{"formula": "product complex of the gas-phase protolysis Ru(dmpd)2 + N2H4 → Ru(NH2NH)(dmpd) + Hdmpd", "case": "singlet; Hdmpd: 2,4-dimethyl-1,3-pentadiene, dmpd: 2,4-dimethylpentadienyl", "xc": "ωB97X-D3(BJ)", "separation of the hydrogen and carbon atoms between which the reaction forms a bond [Å]": 1.10, "hydrogen-carbon bond order from Mayer analysis for the bond that the reaction forms": 0.94}